ZrTiTa₂N₄ (zirconium titanium tantalum nitride) (Pmm2, #25) was studied in PET-OMAD-S (machine-learned potential), where its GH equals 154.0 GPa, its Young's modulus E in the Hill approximation equals 389.3 GPa, its ν (Hill average) equals 0.264, its polycrystalline longitudinal sound velocity equals 6.597 km/s, its aggregate shear-wave velocity VS equals 3.736 km/s and its Debye temperature from elastic constants equals 565.2 K. Within DFT-r2SCAN, Hf₂B₃C (Imm2, #44) (-3% [010] uniaxial strain, lateral dimensions fixed) is found to have an average nearest-neighbor distance of 1.971 angstrom, a shortest center-to-vertex distance in the B coordination polyhedron of 1.693 angstrom and a largest B–ligand distance in the first coordination shell of 1.794 angstrom. intermetallic TiTaNiGa₅ (P4/mmm, #123) was studied in DFT-PBEsol (remark: without LO-TO splitting), where its maximum zone-center phonon frequency (no LO-TO splitting) equals 307 cm-1. Cs₄Pb₂Cl₄IBr₃ (Amm2, #38) was studied in DFT-PBEsol, where its hole effective mass (harmonic mean over directions) equals 0.357 m_e and its median energy of optical transitions equals 6.485 eV. intermetallic Ca₃Ga (P4/mmm, #123) was studied in DFT-r2SCAN (remark: without LO-TO splitting), where its maximum zone-center phonon frequency (no LO-TO splitting) equals 166 cm-1. Within DFT-r2SCAN, Ag₃AsS₄ (Pmn2₁, #31) (ε_biax = +2% in the (100) plane) is found to have an effective mass of electrons of 0.17 m_e. Sr₂PbSnO (strontium lead tin oxide) (P4/mmm, #123) was studied in DFT-r2SCAN, where its formation energy per atom equals -1.33 eV atom⁻¹. Within DFT-r2SCAN, AgCd₂AlSe₄ (silver cadmium aluminum selenide) (P1, #1) (P1 ordering, 58% unlike pairs) is found to have a total energy with respect to the Cm-ordered phase of -11.26 meV/atom. Within DFT (LDA), Pb₃STeSe (C2/m, #12) (under biaxial strain of +2.4% in the (100) plane, other dimensions fixed) (remark: doubtful) is found to have a hole effective mass (harmonic mean over directions) of 0.171 m_e. Ti₂InN (titanium indium nitride) (P6₃/mmc, #194) (uniaxial [11̄00] strain of -1.6%) was studied in DFT-r2SCAN, where its atomic volume equals 14.2 A^3/atom. intermetallic Ir₂Ni (P3̄m1, #164) was studied in DFT-r2SCAN, where its atomic volume equals 13.1 A^3/atom. Within DFT-r2SCAN, intermetallic Cu₅Sn (Cmmm, #65) (at 16 GPa) is found to have a largest Sn–ligand distance in the first coordination shell of 2.623 angstrom and a volume change of -8.795 %.